Simulation summary

compound; symmetry; system; functional; result
scandium oxide Sc₁₆O₁₅; R3̄m, #166; (0001) slab, top layer 3 O, then 4 Sc and, on the other side, top layer 4 Sc, then 4 O and 4 Sc; r²SCAN; "mean surface energy γ 1.35 J/m2; isotropic part of the mean tensile surface stress -0.8 N/m"
hafnium nickel silicide HfNi₂Si₂; I4/mmm, #139; (103) slab, top layer Ni, then Si; r²SCAN; surface energy per unit area 1.79 J/m2